[PET-OMAD-S (machine-learned potential)] Ga3SbBi2 [P3m1, #156]: elastic constant C44 = 17.07 GPa
[MACE-MPA-0 (machine-learned potential)] Sn3N4 (tritin tetranitride) [P31c, #159]: elastic constant C44 = 38.03 GPa